First-principles data

Within r²SCAN+D3(BJ)-ATM, Pt3CuAl2 (space group P3m1) (+3.6% biaxial strain in the (0001) plane) is found to have a DOS near E_F (about ±0.2 eV) of 0.472 states/eV per atom, an energy difference ΔE with respect to the unstrained lattice of 29.48 meV/atom and a ⟨σ_∥⟩ (tension positive) of 8.075 GPa.
CdAu2Al (space group Cm) was studied in DFT (LDA), where its DOS near E_F (about ±0.2 eV) equals 0.258 states/eV per atom and its mean Fermi velocity ⟨v_F⟩ equals 10.33 10⁵ m/s.
Within rMS-RPBEl, CuAl5 (space group P4/mmm) (remark: doubtful) is found to have a DOS near E_F (about ±0.2 eV) of 0.332 states/eV per atom.
Within mBEEF, tetragonal In₂Nb₅Ti (space group I4/mmm, No. 139) is found to have a DOS near E_F (about ±0.2 eV) of 0.665 states/eV per atom.
hexagonal TiP (space group P6̄m2, No. 187) was studied in r²SCAN+SOC, where its DOS near E_F (about ±0.2 eV) equals 0.328 states/eV per atom, its maximum local spin moment equals 0.614 μ_B and its maximum absolute local orbital moment equals 0.014 μ_B.
trigonal Ga₃InP₂Sb₂ (space group P3m1, No. 156) was studied in r²SCAN+SOC, where its DOS near E_F (about ±0.2 eV) equals 0.022 states/eV per atom.
Pt (space group I4/mmm) was studied in DFT-r2SCAN, where its DOS near E_F (about ±0.2 eV) equals 1.091 states/eV per atom and its mean Fermi velocity ⟨v_F⟩ equals 6.760 10⁵ m/s.
Within vdW-DF-cx, cubic AgIrSc₂ (space group Fm3̄m, No. 225) (on the lattice of Sc2IrCu) is found to have a DOS near E_F (about ±0.2 eV) of 0.581 states/eV per atom and a mean Fermi velocity ⟨v_F⟩ of 4.846 10⁵ m/s.